{"compound": "Cr₂Hf₂C₃", "space_group": "R3m, #160", "system": "+2% biaxial strain in the (10-10) plane, other dimensions held", "method": "DFT (PBEsol)", "calculated band gap [eV]": 0.00}
{"compound": "C28H16S2", "space_group": "P21/c", "system": "at 1.5 GPa", "method": "HSE06+D3(BJ)", "lowest optical phonon at the zone centre (negative if imaginary) [cm⁻¹]": 20.28}